{"formula": "AcSeCl", "sg": "Pnma, orthorhombic", "xc": "r2SCAN+rVV10", "principal component of the electric field gradient at the actinium site [×10²¹ V/m²]": 3.90, "EFG asymmetry parameter η at the Ac site": 0.25, "principal component of the electric field gradient at the selenium site [×10²¹ V/m²]": -5.61, "EFG asymmetry parameter η at the Se site": 0.04, "principal component of the electric field gradient at the chlorine site [×10²¹ V/m²]": 3.78, "EFG asymmetry parameter η at the Cl site": 0.14}
{"formula": "TcAg6Br12", "sg": "R-3, rhombohedral", "xc": "hybrid DFT (HSE06)", "calculated electronic band gap [eV]": 0.15}